Q: What does r²SCAN give for amorphous Ta39Al14N47 with one Ta atom replaced by K (mean over sites) (remark: not checked against measurements; a learned potential made the glass; some hops don't start from their lowest state; some hops differ from the host atom's; only 2 sites gave a value; sites were chosen for an easy hop of the host's atom)?
A: The vacancy binding energy, Eb, with a neighbouring Ta vacancy (positive if attractive) is -0.19 eV.

Task: estimate the r²SCAN result for amorphous Ni50Ta50 with one Ta atom replaced by Be (mean over sites) (remark: not checked against measurements; a learned potential made the glass; some hops differ from the host atom's; only 2 sites gave a value; sites were chosen for an easy hop of the host's atom).
Answer: vacancy binding energy, Eb, with a neighbouring Ta vacancy (positive if attractive) -0.43 eV